{"formula": "Ge dangling bond (backed by three O) with P in place of the Ge near the interface of GeO2 on Ge(001)", "case": "3.6 Å deep in a-GeO2, measured from interface 2", "xc": "HISS", "remark": "one site in one model; one charge is only metastable; the same calculation in HSE06 missed its lab check", "E(+1/0) − E_V, with E_V of Ge [eV]": -0.59}